[HSE06 hybrid DFT] trigonal InGa2Al3As6 (P3m1, trigonal), (0001) biaxial strain, ε = +4.5%: calculated smallest direct gap = 0.802 eV, total energy per atom referenced to zero strain = 44.54 meV atom⁻¹, ⟨σ∥⟩ (tension positive) = 6.165 GPa
[HSE06 hybrid DFT] monoclinic K2CdGeS4 (C2, monoclinic): calculated smallest direct gap = 3.389 eV, directionally averaged hole effective mass (harmonic mean) = 1.062 m₀, Voigt–Reuss–Hill shear modulus = 8.71 GPa, modulus of elasticity (Hill average) = 23.53 GPa, νH = 0.350, polycrystalline P-wave velocity = 3.583 km/s
[DD-r2SCANH] rhombohedral KAlS2 (R-3m, rhombohedral): calculated smallest direct gap = 4.847 eV
[r2SCAN meta-GGA] 2H-CuAlO2 (P63/mmc, hexagonal): calculated smallest direct gap = 2.829 eV
[DFT-LDA] monoclinic In2SSeTe (Cm, monoclinic): calculated smallest direct gap = 0.286 eV
[HISS] orthorhombic In2Ga3BP6 (Pmm2, orthorhombic), lattice fixed to that of In2Ga3BAs6: calculated smallest direct gap = 1.466 eV
[BEEF-vdW] W3MoS4O4 (Pm): calculated smallest direct gap = 1.194 eV
[DFT (PBEsol)] monoclinic BaSr2Zn3O6 (C2, monoclinic), at a pressure of 1.5 GPa: calculated smallest direct gap = 2.304 eV
[r2SCAN meta-GGA] orthorhombic Cd3STe2 (Imm2, orthorhombic), (001) biaxial strain, ε = -3%: calculated smallest direct gap = 0.911 eV
[HSE06 hybrid DFT] cubic Rb2NaScCl6 (Fm-3m, cubic): calculated smallest direct gap = 5.581 eV
[HSE06 hybrid DFT] rhombohedral Al4C3 (R-3m), -0.75% biaxial strain in the (11-20) plane: calculated smallest direct gap = 2.903 eV
[DD-PBE0] hexagonal CaS (P63/mmc, hexagonal), +0.5% [11-20] uniaxial strain: calculated smallest direct gap = 4.302 eV; vs experimental value: unstrained CaS (NaCl structure, Fm-3m): smallest direct gap 5.34 eV (2 K, at X)